First-principles data

crystal	space group	system	method	remark	binding energy of the solute–vacancy pair (positive values mean binding) [eV]
HfC	Fm-3m	Ru migration by the vacancy mechanism, on C's site, paired with a vacancy of C	r2SCAN	not checked against measurements	0.55